Simulation summary

At the vdW-DF3-opt2 level, an atomically thin sheet of HfZrSn₂Se₈ shows a heat of formation of -0.71 eV per atom.
At the r2SCAN+SOC level, In4AsSb3 (space group P3m1) shows a density of states N(E) averaged over approximately E_F ± 0.4 eV of 0.038 states/eV per atom.
At the HISS level, the neutral Cu vacancy (site 1 of 4) in Cu₈In₃Sn (space group Cm, #8) (36-site supercell) shows a density of states N(E) averaged over approximately E_F ± 0.4 eV of 0.176 states/eV per atom.
According to GGA-PBEsol, Ge replacing P in In₂Al₂PAs₃ (space group P4̄m2, #115) (on 1 of 4 sublattice sites) has a theoretical maximum bandgap in the neighbourhood of the Fermi energy of 0.592 eV and a theoretical electronic gap between occupied and empty levels of 0.000 eV.
According to HSE, Al replacing Ge (site 3 of 3) in Sr₂PtCu₃Ge₄ (space group C222, #21) (on 1 of 12 sublattice sites) has a density of states N(E) averaged over approximately E_F ± 0.4 eV of 0.327 states/eV per atom.
At the r2SCAN+SOC level, the (001) surface of Pd8AuZn2 (space group C2/m) (11.8 Å film) (remark: doubtful: it includes the strain energy of another functional's geometry) shows a surface energy of 1.72 J m⁻².
At the GGA-PBEsol level, a (112̄0)-oriented YMn₂Si surface (space group R3m, #160) (slab thickness = 11.5 Å) shows a density of states N(E) averaged over approximately E_F ± 0.2 eV of 0.825 states/eV per atom, a spin polarization P close to the Fermi level of 5.87 % and a maximum spin magnetic moment on a single atom of 2.014 μB.
At the PET-OMat-S (machine-learned potential) level, Fe₅Ge₃ (space group Im3̄m, #229) shows a Voigt-Reuss-Hill Poisson ratio ν_VRH of 0.312, a polycrystalline longitudinal sound velocity of 5.811 km s⁻¹, a transverse acoustic velocity v_T in polycrystalline form of 3.039 km s⁻¹ and a θ_D from the mean sound velocity of 446.7 K.
At the rVV10 level, an atomically thin sheet of W₂SeTe₃ (space group P2/m, #10) (1L) shows an energy of cleavage of 0.46 J m⁻².
At the GGA-PBEsol level, Ba replacing Y (site 1 of 2) in cubic Y₂O₃ (space group Ia3̄, #206) (on 1 of 16 sublattice sites) shows a substitution energy E_sub of 5.27 eV.
At the r²SCAN level, As replacing Se in AgAlGeSe₄ (space group I4̄, #82) (on 1 of 20 sublattice sites) shows a net spin magnetic moment per cell of 1 μB and a maximum spin magnetic moment on a single atom of 0.357 μB.
According to r²SCAN, La₃AgAu (space group Cmcm, #63) has a volume per atom of 29.1 Å3/atom.
According to HSE, a (010)-oriented Cd₂ZnS₂Te surface (space group Imm2, #44) (slab thickness = 4.2 Å) has a theoretical band gap of 2.16 eV.
According to r2SCAN+rVV10, Bi replacing Se (site 4 of 5) in Hf₃V₂Se₁₀ (space group P1̄, #2) (on 1 of 20 sublattice sites) has a density of states N(E) averaged over approximately E_F ± 0.4 eV of 0.372 states/eV per atom, a spin polarization P close to the Fermi level of 61.94 %, a net spin magnetic moment per cell of 6.248 μB and a maximum spin magnetic moment on a single atom of 1.797 μB.
At the WC level, Hf6InPb (space group P-6m2) (remark: doubtful: it includes the strain energy of another functional's geometry) shows an enthalpy of mixing ΔH_mix from the P63/mmc end members Hf₃In and Hf₃Pb of -4.054 meV/atom.
According to MACE-MPA-0 (machine-learned potential), Sb replacing Mg in MgIn₂GeN₄ (space group I4̄2m, #121) (on 1 of 4 sublattice sites) has a substitution energy E_sub of 3.68 eV.
According to r²SCAN, Ba replacing Ca in CaZr₂TeO₈ (space group Cmmm, #65) (on 1 of 4 sublattice sites) has a lattice parameter a of 6.759 angstrom, a lattice parameter b of 6.978 angstrom, a unit-cell parameter c of 6.680 angstrom, an average distance from the dopant site to its 6 nearest neighbors of 2.483 angstrom and a ΔV/V (per-atom volumes) of 2.436 %.
According to LDA, C replacing N in Al₂NP (space group P4̄m2, #115) (on 1 of 8 sublattice sites) has a density of states N(E) averaged over approximately E_F ± 0.4 eV of 0.199 states/eV per atom.
At the r²SCAN level, Al₃NiPt (space group P3m1, #156) shows a crystal density of 7.516 g/cm3, a mean nearest-neighbour (NN) spacing of 2.469 angstrom, a mean nearest-neighbour (NN) distance of nickel for a coordination number of 11 of 2.608 angstrom and a mean nearest-neighbour (NN) distance of platinum for a coordination number of 11 of 2.632 angstrom.
According to r²SCAN, CaCu2Al (space group P63/mmc) has a density of states N(E) averaged over approximately E_F ± 0.2 eV of 0.403 states/eV per atom.
At the GGA-PBEsol level, a (110)-oriented V₃Ru surface (space group Fm3̄m, #225) (slab thickness = 6.3 Å) shows a density of states N(E) averaged over approximately E_F ± 0.2 eV of 1.283 states/eV per atom.
According to HLE17, Ge substituting for As in Cs2SrCdAs2 (space group P-4m2) (1 in 16) has a net spin magnetic moment per cell of 1.022 μB and a maximum spin magnetic moment on a single atom of 0.364 μB.
According to r²SCAN, Pt₂AgSe₃ (space group P3̄m1, #164) has a lattice parameter a of 7.424 angstrom and a unit-cell parameter c of 5.247 angstrom.
According to GGA-PBEsol, Na₂TiTeO₆ (space group R3, #146) has a volume per atom of 12.5 Å3/atom.
At the HSEsol level, a (010)-oriented IrSiTe surface (space group P2₁/c, #14) (slab thickness = 6.3 Å) shows a theoretical smallest direct gap of 0.592 eV.
According to GGA-PBEsol, Fe₂NiGa (space group I4/mmm, #139) (remark: without LO-TO splitting) has a highest-frequency Γ mode without LO–TO splitting of 302 cm⁻¹.
According to HSE, a neutral Cd-on-Zn antisite (site 1 of 4) in Cd3Zn4O7 (space group Cm) (28-atom cell, from the pure elements) has an E_form of 1.18 eV.
According to r2SCAN+SOC, Ta15Nb (space group Cmmm) has a density of states N(E) averaged over approximately E_F ± 0.4 eV of 1.323 states/eV per atom.
According to r²SCAN, P substituting for Se (site 4 of 4) in VMo2NbSe8 (space group P-6m2) (1 in 24) (remark: doubtful: it includes the strain energy of another functional's geometry) has a substitution energy E_sub of 1.43 eV.
At the GGA-PBEsol level, La₃Pt₃InGa₂ (space group Amm2, #38) shows a heat of formation of -1.00 eV per atom.
At the HSE level, the neutral Al vacancy in InAl₂As₃ (space group Cmc2₁, #36) (36-site supercell) (remark: doubtful: the moment doesn't fit the electron count, so bands are partly filled on this k-mesh) shows a theoretical maximum bandgap in the neighbourhood of the Fermi energy of 1.233 eV, a theoretical electronic gap between occupied and empty levels of 0.000 eV, a net spin magnetic moment per cell of 1.5 μB and a maximum spin magnetic moment on a single atom of 0.367 μB.
According to HSE, a (100)-oriented CaRhBi surface (space group Pnma, #62) (slab thickness = 14.6 Å) (remark: doubtful: it includes the strain energy of another functional's geometry) has a surface energy of 0.76 J m⁻².